Simulation summary

Formula, Space group, Functional, Theoretical band gap [eV]
K6NiCl8, Fm-3m, hybrid DFT (HSE06), 4.7
CrZr3S6, R-3, DFT (r2SCAN), 0.0
KAgCoBr4, I-4, hybrid DFT (HSE06), 3.4
NbHBr6, P-1, hybrid DFT (HSE06), 2.2
C18H34N4NiO14, P-1, hybrid DFT (HSE06), 4.2
wurtzite-derived Mg2SbN3, Cmc21, hybrid DFT (HSE06), 2.7
thortveitite-type Sc2Ge2O7, C2/m, GW (G0W0@r2SCAN), 7.2
CuNiCr2O8, C2/m, hybrid DFT (HSE06), 2.5